Calculated properties

Compound & Symmetry & Functional & Remark & Formation energy from the elements [eV per atom] \\
\hline
NiSeO$_{4}$ & No. 63 & r2SCAN meta-GGA & not the ground state & -0.88 \\